First-principles data

* In2O3 (amorphous), O atom (bonded to 4 In; 3.57 Å from the defect) at an O vacancy (charge +2; the missing O was bonded to 4 In; nearest metals In at 2.1 Å, In at 2.2 Å, In at 2.9 Å, In at 3.0 Å and In at 3.9 Å): r2SCAN (remark: not checked against measurements; a learned potential made the glass; without the cell's charged background, about 0.2 eV higher per unit of positive charge; with the core hole its sign may differ) initial-state O 1s binding-energy shift (relative to its element's mean in the defect-free film) 0.60 eV, initial-state O 1s binding-energy shift (relative to the same atom without the defect) -0.19 eV
* low-cristobalite SiO2(101) (single-silanol coverage: 4.9 nm⁻²), band of the C-H stretch of CH bonded to two C and Ru (4 modes per cell) at the reacting site after the step O-H* + Ru(EtCp)(dmpd) → O-Ru(EtCp)* + Hdmpd (dmpd = 2,4-dimethylpentadienyl), simulation cell of 1.6 nm²: PBEsol (remark: not checked against measurements; the product may have lower forms) infrared intensity (per cell, field normal to the surface) 2.2 km/mol